Simulation summary

Task: estimate the GGA-PBE result for the (10-10) surface plane of Mo1 O2 V1 in P-3m1 (4.7 Å film) (remark: doubtful: the cells may differ in a second way, such as a distortion that only some of them made, so their differences needn't come from the stated change).
Answer: surface energy σ -0.33 J/m2

Q: What does GGA-PBE give for the (001) surface of InCl in Cmcm (6.8 Å film)?
A: The surface energy σ is 0.12 J/m2.

As measured, Co (Fm-3m) has a mean surface energy of 2.282 J/m² (high temperature, near melting point).
Task: estimate the GGA-PBE result for the (10-10) surface plane of dhcp Co (8.6 Å film).
Answer: surface energy σ 2.27 J/m2

Task: estimate the LDA result for the (001) surface plane of cassiterite (SnO2) (8.1 Å film) (remark: doubtful: it includes the strain energy of another functional's geometry).
Answer: surface energy σ 2.44 J/m2

Q: What does SevenNet-0 (machine-learned potential) give for the (11-20) surface plane of Ba1 Bi1 Li1 in P-6m2 (4.9 Å film)?
A: The surface energy σ is 0.44 J/m2.

Q: What does GGA-PBE give for the (010) surface of TiNbB2 in Amm2 (9.9 Å film)?
A: The surface energy σ is 3.49 J/m2.

Task: estimate the GGA-PBE result for the (010) surface of Ga2AlNP2 in Cm (7.3 Å film).
Answer: surface energy σ 0.73 J/m2

Task: estimate the PET-OMat-S (machine-learned potential) result for the (001) surface of RuNiGeSi in P21 (4.6 Å film).
Answer: surface energy σ 1.76 J/m2

Q: What does GGA-PBE give for the (100) surface of La2Si3N4O3 in P-421m (7.8 Å film)?
A: The surface energy σ is 2.11 J/m2.

Q: What does GGA-PBEsol give for the (110) surface plane of chalcopyrite AgInTe2 (7.0 Å film) (remark: doubtful: it includes the strain energy of another functional's geometry)?
A: The surface energy σ is 0.29 J/m2.

Q: What does PET-OMat-S (machine-learned potential) give for the (0001) surface of hexagonal Gd2O3 in P-3m1 (11.5 Å film)?
A: The surface energy σ is 0.70 J/m2.

Q: What does EAM (force field) give for the (10-10) surface plane of Fe1 Ni1 in R-3m (5.1 Å film)?
A: The surface energy σ is 1.79 J/m2.

Q: What does GGA-PBE give for the (100) surface plane of B27 TiSi (6.5 Å film) (remark: doubtful: it includes the strain energy of another functional's geometry)?
A: The surface energy σ is 2.34 J/m2.

Task: estimate the BLYP+D3 result for the (010) surface of BaGa2As2 in P21/c (14.8 Å film) (remark: doubtful: it includes the strain energy of another functional's geometry).
Answer: surface energy σ 1.02 J/m2

Q: What does MACE-MPA-0 (machine-learned potential) give for the (110) surface plane of tetragonal SrSi2 (4.7 Å film)?
A: The surface energy σ is 0.69 J/m2.

Task: estimate the LDA result for the (11-20) surface plane of ordered Zr0.5Ti0.5Ge in P-6m2 (5.9 Å film) (remark: doubtful: it includes the strain energy of another functional's geometry).
Answer: surface energy σ 2.03 J/m2

Q: What does GGA-PBE give for the (111) surface plane of cubic BaCl2 (12.8 Å film)?
A: The surface energy σ is 0.17 J/m2.

Task: estimate the PET-OMat-S (machine-learned potential) result for the (010) surface plane of Al1 As2 Ga2 P1 in Imm2 (12.0 Å film).
Answer: surface energy σ 0.56 J/m2

Q: What does PET-MAD-S 1.6 (machine-learned potential) give for the (11-20) surface plane of Cd1 Se1 Sn1 Te1 in R3m (8.5 Å film)?
A: The surface energy σ is 0.20 J/m2.

In the lab, C1 Ta1 (phase not stated) shows a mean surface energy of 1.29 J/m² (1373 K).
Task: estimate the PET-OMat-S (machine-learned potential) result for the (110) surface plane of C1 Ta1 in F-43m (8.4 Å film).
Answer: surface energy σ 2.04 J/m2

Task: estimate the PET-OMAD-S (machine-learned potential) result for the (11-20) surface of 2H-CuScO2 in P63/mmc (6.5 Å film).
Answer: surface energy σ 1.03 J/m2

Q: What does GGA-PBEsol give for the (110) surface plane of xenotime-type LuPO4 (4.8 Å film)?
A: The surface energy σ is 0.99 J/m2.

Task: estimate the GGA-PBEsol result for the (110) surface plane of chalcopyrite CuGaSe2 (5.9 Å film).
Answer: surface energy σ 0.40 J/m2

Task: estimate the optB86b-vdW result for the (100) surface plane of ordered Hf0.5Ti0.5GeSi in C2 (8.8 Å film) (remark: doubtful: it includes the strain energy of another functional's geometry).
Answer: surface energy σ 1.75 J/m2